When Zr incorporated on the Mg sublattice (site 1 of 2) in Mg2SiO4 (magnesium orthosilicate) (P-3m1) (1 in 8) is calculated with r2SCAN, the net spin moment of the cell is 1.936 μB and the largest spin moment on one atom is 1.222 μB.
We ran r2SCAN on the (110) surface of Ca4YIn5 (P4/mmm) (8.0 Å film) and found that its mean distance to the nearest neighbour is 3.269 Å and its shortest distance between two atoms is 3.200 Å.
When a (001) slab of SrCo4Ge6 (about 8 Å thick (on the ordered crystal's own axes), with Si for the outermost Ge) is calculated with r2SCAN (remark: doubtful: the gap is so narrow that the bands may be crossed or inverted), the calculated smallest direct gap is 0.126 eV.
We ran r2SCAN+D3(BJ) on a 2D slab of ZnB2C8N8 (zinc tetracyanoborate) (P-3m1) (1 layer) and found that its ionization energy is 10.09 eV.
When the (101) surface of La3Zn2 (I4/mmm) (7.3 Å film) is calculated with LDA, the work function is 3.24 eV.
We ran OFR2 on Ge substituting for C (next to 3 Ta and 3 Ti) in Ta3Ti2V2C7 (R-3m) (14.3% Ge) and found that its density of states within about 0.4 eV of the Fermi level is 0.434 states/eV per atom.
We ran r2SCAN on a neutral Ir vacancy (4-fold site) in SrIr2GaSn (P4/nmm) (30-atom cell) and found that its density of states within about 0.4 eV of the Fermi level is 0.474 states/eV per atom.
When the (100) surface of HgC4N2H4Br2 (C2/m) (6.0 Å film) is calculated with HSE12s, the electron affinity is 3.48 eV.
When Zn incorporated on the Ga sublattice in InGaAl2O6 (R3m) (1 in 4) is calculated with DD-RSH-CAM, the calculated widest gap near the Fermi level is 2.774 eV, the calculated gap between filled and empty levels is 2.676 eV, the net spin moment of the cell is 1 μB and the largest spin moment on one atom is 0.732 μB.
We ran r2SCAN+D3(BJ) on Nb3TeSe (Fmm2) and found that its mean distance from Se to its 5 nearest neighbours is 2.700 Å.
We ran evGW0@r2SCAN on a neutral Al-on-In antisite (site 2 of 2) in In6AlSb7 (R3) (42-atom cell) and found that its calculated widest gap near the Fermi level is 0.589 eV and its calculated gap between filled and empty levels is 0.589 eV.
When a neutral N vacancy (site 3 of 3) in HfZr3N2 (Cmmm) (24-atom cell) is calculated with r2SCAN, the mean outward shift of the defect site's first shell of neighbours is 0.045 Å and the largest shift of a host atom is 0.074 Å.